Calculated properties

compound, system, functional, remark, Bader net atomic charge of the reacting Al at the saddle point [e], Bader net atomic charge of the reacting O at the saddle point [e], Bader net atomic charge of the reacting P at the saddle point [e], Bader net atomic charge of the reacting H at the saddle point [e]
amorphous Al2O3 with 7.2 OH/nm², "reaction PH3 → PH2* + H* (with the H going to the surface's O), 1.11 nm² cell", r2SCAN+rVV10, one patch of a glass that a learned potential made; other bonds change too; the slab has a lower form, 2.58, -1.57, 0.50, 0.38